1. monoclinic Mn<sub>3</sub>Co<sub>2</sub>IrSi<sub>6</sub> (C2/m, #12): HSE06 incompressibility 261 GPa
2. orthorhombic NiSeO<sub>3</sub> (Pnma, #62), neutral V<sub>Se</sub>, 40-atom cell: PBEsol+DMFT (remark: not the ground state) maximum dynamically screened moment of a d shell in the paramagnetic state 1.878 μB, largest instantaneous d-shell magnetic moment 1.913 μB